DFT results

With HSE06, we obtain for a Si vacancy near the interface of nitrided SiO2 on the polar faces of 4H-SiC (3.2 Å into the 4H-SiC from interface 1, the Si face, (0001), of 4H-SiC against nitrided SiO2, at a site bonded to 4 C) (remark: one site in one model; this method missed its lab check) an isotropic C-13 hyperfine coupling of the atom with the most spin (charge state -1) of 21.3 MHz.